With PW91, we obtain for AgCu2Sn (Amm2) (+1.5% biaxial strain in the (100) plane, other dimensions held) a calculated band-gap energy of 0.00 eV. Calculations on K2GeAs2 (Ibam) (+3% (001) biaxial strain) with WC yield a directionally averaged hole effective mass (harmonic mean) of 1.031 m0. Calculations on VAl (P-6m2) (+4.5% biaxial strain in the (0001) plane) with revPBE yield a near-Fermi-level density of states (DOS, window half-width ≈ 0.2 eV) of 0.795 states/eV per atom, an average electron speed at the Fermi level of 3.364 10⁵ m/s, a strain energy Es of 52.31 meV/atom and a mean in-plane stress σ∥ (positive = tensile) of 11.11 GPa. Calculations on Cd3HgZn2Se6 (P3m1) (-0.75% (0001) biaxial strain) with GGA-PBE yield an atomic volume of 27.4 Å^3/atom.